Simulation summary

Formula; Case; Theory; Remark; Result
bare A face of GaAs(111) reconstructed with 2×2 periodicity; "reaction GaCl3(g) → GaCl2* + Cl* (dissociative adsorption; GaCl2 goes to the As atom and Cl to the Ga atom) at two bonded surface atoms (bare Ga and bare As), 1.66 nm² surface cell"; RPBE//r²SCAN+rVV10; "r2SCAN+rVV10 missed its lab check on barriers; other bonds change too"; reverse barrier 0.77 eV
Ru(10-10) with a terrace F coverage of 1.1 nm⁻²; etch step *RuO3 + *F → RuO3F(g) (the Ru is an adatom, and takes F from the terrace), 0.92 nm² surface cell; r²SCAN+rVV10; "not checked against measurements; its electronic state is in doubt; r2SCAN+rVV10's magnetism here may be an artefact"; reverse barrier (from the adsorbed products) 0.29 eV
Ge(100)-p(2×2) with tilted dimers and no adsorbates; "reaction TiCl3* → TiCl2* + Cl* (further dissociation; following TiCl4 → TiCl3* + Cl*; the grafted Ti is bonded to two Ge of the surface), 1.28 nm² surface cell"; HSE06-D3(BJ)//r²SCAN+rVV10; "not checked against measurements; a spin crossing wasn't calculated; a state may be no true minimum"; reverse barrier 0.69 eV
hydroxylated α-cristobalite SiO2(101) (4.9 OH/nm², single silanols); etch step (*NH)SiF(CH3)2 + HCl(g) → *NH2 + SiClF(CH3)2(g) (HCl breaking the last Si-N back bond), 1.63 nm² surface cell; HSE06-D3(BJ)//r²SCAN+rVV10 with a ωB97M-V cluster correction; "r2SCAN+rVV10 missed its lab check on barriers; a higher saddle may lie on the way; the saddle covers only a later part of the step; the saddle covers only part of the step"; reverse barrier (from the adsorbed products) 0.67 eV
β-Si3N4(0001) with 6.0 NH2 and 6.0 NH per nm²; "etch step (*N)2(*NH)Ti(NH2) + HF(g) → (*N)2(*NH)TiF + NH3(g) (HF replacing NH2; Ti in place of the reacting Si atom), 1.50 nm² cell"; RPBE//r²SCAN+rVV10; "r2SCAN+rVV10 missed its lab check on barriers; a higher saddle may lie on the way; the saddle covers only a later part of the step; the saddle covers only part of the step"; reverse barrier (from the adsorbed products) 0.33 eV